First-principles data

With PBEsol+SOC, we obtain for NaSbSe₂ in R-3m, No. 166 (at the lattice parameters of NaGdSe₂) a computed smallest direct gap of 0.741 eV. In experiments on unstrained NaSbSe2 (Fm-3m), the band gap is 1.3 eV (298 K, approximate).
Calculations on Hg₃Zn₄Te₇ in I-4m2, No. 119 with PBEsol+D3 yield a computed smallest direct gap of 0.426 eV.